Simulation summary

| crystal | space group | functional | volume [Å3/atom] |
|---|---|---|---|
| FeCo2Ni | No. 139 | PET-OMat-S (machine-learned potential) | 11.1 |